DFT results

crystal; space group; theory; formation energy [eV/atom]
Li14Tc2N9; P-3; DFT-r2SCAN; -0.65